| Crystal | Space group | Method | Volume per atom [Å^3/atom] |
|---|---|---|---|
| MgLa$_{2}$Y | #123 | r2SCAN | 33.4 |
| YZn4Ag | F-43m | PET-OMat-S (machine-learned potential) | 17.7 |